am-Ga$_2$O$_3$, Ga atom (neighbours O at 1.89, 1.92, 1.98, 2.00 and 2.01 Å; nearest metal Ga at 2.93 Å; 3.21 Å from the defect) at interstitial H (charge +1; as a hydroxyl; nearest metals Ga at 2.4 Å, Ga at 2.5 Å, Ga at 2.6 Å, Ga at 2.7 Å and Ga at 3.2 Å) | r2SCAN meta-GGA (remark: such values missed their lab check; a learned potential made the glass; the sign means little, as η is near 1) | nuclear quadrupole coupling constant C_Q of ⁷¹Ga: 9.8 MHz | electric field gradient asymmetry parameter: 0.91
InGaZnO$_4$ (amorphous, low density, 5.53 g/cm³), Ga atom (bonded to 4 O; 3.94 Å from the defect) at an O vacancy holding one H (charge +1; as H on metal; the missing O was bonded to 1 Ga and 3 Zn; nearest metals Ga at 1.9 Å, Zn at 2.1 Å, Zn at 2.7 Å, Zn at 3.3 Å and Zn at 3.4 Å) | r2SCAN meta-GGA (remark: such values missed their lab check; a learned potential made the glass) | nuclear quadrupole coupling constant C_Q of ⁷¹Ga: 17.5 MHz | electric field gradient asymmetry parameter: 0.61
amorphous mixed oxide of indium, gallium and zinc in the atomic proportions 1:2:1, Ga atom (bonded to 4 O; 2.54 Å from the defect) at interstitial H (charge +1; as a hydroxyl; nearest metals In at 2.5 Å, Ga at 2.5 Å, In at 2.6 Å, Ga at 3.0 Å and Ga at 3.0 Å) | HSE06 on r2SCAN geometries (remark: such values missed their lab check; a learned potential made the glass; includes a lasting rearrangement of the glass) | nuclear quadrupole coupling constant C_Q of ⁷¹Ga: -21.0 MHz
a-In-Ga-O (cation ratio In:Ga = 1:1), Ga atom (bonded to 5 O; 3.24 Å from the defect) at an O vacancy holding one H (charge -1; as H on metal; the missing O was bonded to 3 In; nearest metals In at 1.7 Å, In at 1.9 Å, In at 2.4 Å, Ga at 3.4 Å and In at 3.4 Å) | LAK on r2SCAN geometries (remark: such values missed their lab check; a learned potential made the glass; metals trap two of the electrons, and in HSE06 such forms are almost never as stable as charge +1) | nuclear quadrupole coupling constant C_Q of ⁷¹Ga: 18.3 MHz
amorphous mixed oxide of indium, gallium and zinc in the atomic proportions 2:2:1, Ga atom (bonded to 4 O at 1.81 to 1.87 Å) (the lower in coupling of 2 such), quenched sample no. 3, free of defects | r2SCAN with semicore states (remark: such values missed their lab check; a learned potential made the glass) | nuclear quadrupole coupling constant C_Q of ⁷¹Ga: -17.4 MHz
amorphous mixed oxide of indium, gallium and zinc in the atomic proportions 5:1:6, Ga atom (bonded to 4 O at 1.83 to 1.88 Å), quenched sample no. 2, free of defects | HSE06 on r2SCAN geometries (remark: such values missed their lab check; a learned potential made the glass) | nuclear quadrupole coupling constant C_Q of ⁷¹Ga: 20.0 MHz